Computed values

Formula  Symmetry  Method  Remark  Result  observed
niobia  Pmmn  Boltzmann equation in r2SCAN  -  proportion of κL due to wave-like phonon tunnelling at 300 K (Boltzmann equation, r2SCAN) 5.03 %; κL,max/κL,min (r2SCAN, 300 K) 2; lattice thermal conductivity along the least conductive direction at 300 K (r2SCAN) 5.35 W/(m·K); r2SCAN average phonon linewidth-to-frequency ratio at 300 K 2.7 %; Tr(κL)/3 at 300 K from DFT (r2SCAN) and the Boltzmann transport equation 8.59 W/(m·K)  Nb2O5 (amorphous): thermal conductivity 1 W/(m K) (film, 298 K, before heating, picosecond thermoreflectance)
Zn3BeS4  R3m  Boltzmann equation in r2SCAN  -  proportion of κL due to wave-like phonon tunnelling at 300 K (Boltzmann equation, r2SCAN) 2.00 %; anisotropy factor κ_lat(max)/κ_lat(min) at T = 300 K from the BTE with the r2SCAN meta-GGA 1.15; r2SCAN BTE phonon thermal conductivity κph in the direction of poorest heat conduction at 300 K 16.82 W/(m·K); r2SCAN BTE mode-averaged phonon linewidth normalized by frequency at 300 K 1.20 %; average lattice thermal conductivity at 300 K (r2SCAN) 18.5 W/(m·K)  -
ZnCu2SiTeS3  Cm  Boltzmann equation in r2SCAN  -  proportion of κL due to wave-like phonon tunnelling at 300 K (Boltzmann equation, r2SCAN) 1.70 %; anisotropy factor κ_lat(max)/κ_lat(min) at T = 300 K from the BTE with the r2SCAN meta-GGA 1.27; r2SCAN BTE phonon thermal conductivity κph in the direction of poorest heat conduction at 300 K 5.11 W/(m·K); r2SCAN BTE mode-averaged phonon linewidth normalized by frequency at 300 K 2.92 %; Tr(κL)/3 at 300 K from DFT (r2SCAN) and the Boltzmann transport equation 5.65 W/(m·K)  -
AgCu2SbS4  I-42m  Boltzmann equation in r2SCAN+rVV10  -  proportion of κL due to wave-like phonon tunnelling at 300 K (Boltzmann equation, r2SCAN) 10.40 %; r2SCAN+vdW average phonon linewidth-to-frequency ratio at 300 K 3.2 %  -
GaZn2AgSe4  I-42m  Boltzmann equation in r2SCAN  -  proportion of κL due to wave-like phonon tunnelling at 300 K (Boltzmann equation, r2SCAN) 3.87 %; κL,max/κL,min (r2SCAN, 300 K) 1.06; lattice thermal conductivity along the least conductive direction at 300 K (r2SCAN) 3.01 W/(m·K); r2SCAN average phonon linewidth-to-frequency ratio at 300 K 2.1 %; Tr(κL)/3 at 300 K from DFT (r2SCAN) and the Boltzmann transport equation 3.14 W/(m·K)  -
In4Sc2O9  P-3c1  Boltzmann equation in r2SCAN  -  proportion of κL due to wave-like phonon tunnelling at 300 K (Boltzmann equation, r2SCAN) 5.00 %; anisotropy factor κ_lat(max)/κ_lat(min) at T = 300 K from the BTE with the r2SCAN meta-GGA 1.00; r2SCAN BTE phonon thermal conductivity κph in the direction of poorest heat conduction at 300 K 10.38 W/(m·K); r2SCAN BTE mode-averaged phonon linewidth normalized by frequency at 300 K 1.79 %; average lattice thermal conductivity at 300 K (r2SCAN) 10.4 W/(m·K)  -
Cu2ZnGeTe4  I-4  Boltzmann equation in r2SCAN+rVV10  -  proportion of κL due to wave-like phonon tunnelling at 300 K (Boltzmann equation, r2SCAN) 0.88 %; r2SCAN BTE mode-averaged phonon linewidth normalized by frequency at 300 K 1.10 %  -
Al2Ca3As4  C2/c  Boltzmann equation in r2SCAN  -  proportion of κL due to wave-like phonon tunnelling at 300 K (Boltzmann equation, r2SCAN) 12.13 %; anisotropy factor κ_lat(max)/κ_lat(min) at T = 300 K from the BTE with the r2SCAN meta-GGA 1.46; r2SCAN BTE phonon thermal conductivity κph in the direction of poorest heat conduction at 300 K 1.59 W/(m·K); r2SCAN BTE mode-averaged phonon linewidth normalized by frequency at 300 K 1.81 %; average lattice thermal conductivity at 300 K (r2SCAN) 2.06 W/(m·K)  -
SnAl4O8  C2/m  Boltzmann equation in r2SCAN  -  proportion of κL due to wave-like phonon tunnelling at 300 K (Boltzmann equation, r2SCAN) 2.18 %; anisotropy factor κ_lat(max)/κ_lat(min) at T = 300 K from the BTE with the r2SCAN meta-GGA 2.21; r2SCAN BTE phonon thermal conductivity κph in the direction of poorest heat conduction at 300 K 13.98 W/(m·K); r2SCAN BTE mode-averaged phonon linewidth normalized by frequency at 300 K 0.92 %; Tr(κL)/3 at 300 K from DFT (r2SCAN) and the Boltzmann transport equation 20.92 W/(m·K); average lattice thermal conductivity at 300 K for a grain size of 20 nm (r2SCAN) 7.48 W/(m·K)  -
Cu2InGaS4  I-42m  Boltzmann equation in r2SCAN  -  proportion of κL due to wave-like phonon tunnelling at 300 K (Boltzmann equation, r2SCAN) 1.52 %; anisotropy factor κ_lat(max)/κ_lat(min) at T = 300 K from the BTE with the r2SCAN meta-GGA 1.23; r2SCAN BTE phonon thermal conductivity κph in the direction of poorest heat conduction at 300 K 7.17 W/(m·K); r2SCAN average phonon linewidth-to-frequency ratio at 300 K 2.2 %; average lattice thermal conductivity at 300 K (r2SCAN) 8.26 W/(m·K)  -
CaAl2O4  P21/c  Boltzmann equation in r2SCAN  -  proportion of κL due to wave-like phonon tunnelling at 300 K (Boltzmann equation, r2SCAN) 32.07 %; r2SCAN average phonon linewidth-to-frequency ratio at 300 K 2.0 %  -
In3AsTe6  P-1  Boltzmann equation in r2SCAN+rVV10  -  proportion of κL due to wave-like phonon tunnelling at 300 K (Boltzmann equation, r2SCAN) 16.33 %; r2SCAN BTE mode-averaged phonon linewidth normalized by frequency at 300 K 3.91 %; Tr(κL)/3 at 300 K from DFT (r2SCAN) and the Boltzmann transport equation 0.76 W/(m·K); average lattice thermal conductivity at 300 K for a grain size of 20 nm (r2SCAN+rVV10) 0.455 W/(m·K)  -
Ruddlesden–Popper Sr3Ti2O7  I4/mmm  Boltzmann equation in r2SCAN  -  proportion of κL due to wave-like phonon tunnelling at 300 K (Boltzmann equation, r2SCAN) 16.68 %; κL,max/κL,min (r2SCAN, 300 K) 1.93; lattice thermal conductivity along the least conductive direction at 300 K (r2SCAN) 3.02 W/(m·K); r2SCAN average phonon linewidth-to-frequency ratio at 300 K 3.9 %; Tr(κL)/3 at 300 K from DFT (r2SCAN) and the Boltzmann transport equation 4.89 W/(m·K)  -
lithium zinc thiophosphate  I-4  Boltzmann equation in r2SCAN+rVV10  -  proportion of κL due to wave-like phonon tunnelling at 300 K (Boltzmann equation, r2SCAN) 2.00 %; anisotropy factor κ_lat(max)/κ_lat(min) at T = 300 K from the BTE with the r2SCAN meta-GGA 1.31; r2SCAN BTE phonon thermal conductivity κph in the direction of poorest heat conduction at 300 K 4.38 W/(m·K); r2SCAN BTE mode-averaged phonon linewidth normalized by frequency at 300 K 1.80 %; Tr(κL)/3 at 300 K from DFT (r2SCAN) and the Boltzmann transport equation 4.83 W/(m·K)  -
ordered Ta0.5Nb0.5WS4  Pmm2  Boltzmann equation in r2SCAN+rVV10  relaxed again to a b axis 9% shorter than its try's  proportion of κL due to wave-like phonon tunnelling at 300 K (Boltzmann equation, r2SCAN) 0.21 %; r2SCAN BTE mode-averaged phonon linewidth normalized by frequency at 300 K 0.33 %  -
BeGeAs2  I-42d  Boltzmann equation in r2SCAN+rVV10  -  proportion of κL due to wave-like phonon tunnelling at 300 K (Boltzmann equation, r2SCAN) 0.29 %; anisotropy factor κ_lat(max)/κ_lat(min) at T = 300 K from the BTE with the r2SCAN meta-GGA 1.04; r2SCAN BTE phonon thermal conductivity κph in the direction of poorest heat conduction at 300 K 45.84 W/(m·K); r2SCAN BTE mode-averaged phonon linewidth normalized by frequency at 300 K 0.25 %; average κ_lat (r2SCAN+vdW, 300 K) 47.1 W/(m·K)  -